Task: estimate the ωB97X-D3(BJ) result for gaseous Hf(GeH3)(NMe2)3⁻ (doublet, anion of: tris(dimethylamido)(germyl)hafnium) (remark: the ion is at best metastable).
Answer: Hirshfeld charge on Hf 0.44 e, Hirshfeld charge on the germyl ligand -0.49 e, lowest Hirshfeld group charge among the N(CH3)2 ligands -0.37 e, maximum dimethylamido ligand charge (Hirshfeld) -0.29 e, Hirshfeld spin density on Hf 0.67 and Hirshfeld spin population on the germyl ligand 0.13

Task: estimate the ωB97X-D3(BJ) result for gaseous Hf(iPr)(NMe2)3⁺ (doublet, cation of: tris(dimethylamido)(isopropyl)hafnium).
Answer: Hirshfeld charge on Hf 0.71 e, isopropyl Hirshfeld charge 0.38 e, net charge on each dimethylamido ligand from Hirshfeld population analysis -0.02 e, Hirshfeld spin density on Hf 0.14, Hirshfeld spin population on the isopropyl ligand 0.83 and Hirshfeld spin population per dimethylamido ligand 0.01